{"compound": "PtSe₂", "system": "2D sheet, two layers, parallel, Se over Se", "method": "PBE+D3(BJ)", "binding energy per unit area between the two layers [J m⁻²]": 0.291}
{"compound": "InGaS₂", "system": "2D sheet, two layers, parallel, S over Ga", "method": "PBE+D3", "binding energy per unit area between the two layers [J m⁻²]": 0.258}